First-principles data

| Crystal | Case | Theory | Remark | Initial-state Hf 4f binding-energy shift (relative to the mean line inside the amorphous HfO2) [eV] |
|---|---|---|---|---|
| HfO2/SiO2 on Si0.75Ge0.25(001) strained to Si | model's only Hf atom bonded to eight O in the amorphous HfO2 in a stack | PBEsol on HSE06 geometries | atoms' shifts narrowly missed their lab check; one small model of the interface; the alloy is an ordered stand-in; the frozen core made Hf's shifts 21% too large in test molecules | 0.33 |